First-principles data

Q: What does PBEsol on HSE06 geometries give for a Co dopant on a Hf site in hafnon (hafnium orthosilicate) (charge -1, spin 2, about C2v symmetry)?
A: The combined contribution of all cobalt atoms to the net spin magnetisation is 3.01 electrons, the combined contribution of all hafnium atoms to the net spin magnetisation is 0.01 electrons, the combined contribution of all oxygen atoms to the net spin magnetisation is 0.94 electrons and the combined contribution of all silicon atoms to the net spin magnetisation is 0.03 electrons.

Task: estimate the r2SCAN+rVV10//rev-vdW-DF2 result for the reaction Ir(CH2CHCH2)(CO)3(g) + 19/2 O3(g) → Ir(s) + 6 CO2(g) + 2 H2(g) + 19/2 O2(g) + 1/2 H2O(g) (remark: this method missed its lab check, putting depositions too far uphill).
Answer: reaction energy without zero-point or thermal corrections -37.69 eV, Gibbs free energy change at 200 °C for gaseous reactants and products each at 1 bar -42.41 eV, Gibbs free energy change at 300 °C for gaseous reactants and products each at 1 bar -43.36 eV and Gibbs free energy change at 400 °C for gaseous reactants and products each at 1 bar -44.30 eV

Task: estimate the HSE06 on r2SCAN geometries result for a Zn atom (bonded to 4 O; 2.44 Å from the defect) at interstitial H (charge -1; as a hydroxyl; nearest metals Ga at 2.4 Å, Zn at 2.4 Å, Zn at 2.5 Å, Ga at 3.0 Å and Ga at 3.4 Å) in amorphous Ga-Zn-O with Ga:Zn = 2:1 (remark: such values missed their lab check; a learned potential made the glass; metals trap two of the electrons; includes a lasting rearrangement of the glass).
Answer: nuclear quadrupole coupling constant C_Q of ⁶⁷Zn -19.3 MHz

Task: estimate the transition-state theory on RPBE with PBEsol's prefactor result for an individual Ge atom on the (10-10) surface of Ru (remark: the same calculation in r2SCAN+rVV10 missed its lab check on barriers; the program warned about an electronic state; the slab's magnetism may be an artefact).
Answer: per-path rate constant for hopping in the lowest-barrier direction at 25 °C 240000 s⁻¹, per-path rate constant for hopping in the lowest-barrier direction at 100 °C 9e+06 s⁻¹, per-path rate constant for hopping in the lowest-barrier direction at 250 °C 5.6e+08 s⁻¹ and per-path rate constant for hopping in the lowest-barrier direction at 400 °C 5.6e+09 s⁻¹

Q: What does r2SCAN on r2SCAN+rVV10 geometries give for a C atom (in a molecule with no bond to the surface; bonded to 2 C and Si) of intact adsorbed SiPh(OMe)3 on (101) surface of α-cristobalite SiO2 bearing 2.4 trimethylsiloxy and 2.4 OH groups per square nanometer (coverage 0.61 per nm²) (remark: one of several forms of this termination)?
A: The Bader charge on C in the ground state is -0.62 e, the q_Bader(C) with the core hole (hole charge included) is -1.50 e and the Bader electrons gained by the adsorbate upon core-hole creation (overestimates the charge transfer) is 0.05.

Task: estimate the TASK result for N on Si's site near the interface of pseudomorphic Si0.75Ge0.25 on Si(001) (7.9 Å into the Si0.75Ge0.25 from interface 1, at a site bonded to 1 Ge + 3 Si) (remark: one site in one model; one charge is only metastable; the same calculation in HSE06 missed its lab check).
Answer: ε(+1/0) − E_VBM, Si0.75Ge0.25 -0.17 eV

Q: What does r2SCAN-D4/SMD//B3LYP-D4 with no outer waters give for the aqueous reduction half-cell reaction [TiCl(OH)3(H2O)2] + H⁺ + e⁻ ⇌ [TiCl(OH)2(H2O)3] (remark: the same calculation in ωB97M-V/SMD missed its lab check; the method's mean absolute error on like measurements is 0.26 V)?
A: The standard redox potential (vs. SHE) is -0.79 V.

Task: estimate the CCSD(T)//ωB97X-D3(BJ) result for the gas-phase dissociation InCpMe2 → InCpMe + CH3 (remark: not checked against measurements).
Answer: bond strength (BDE, 0 K) 2.50 eV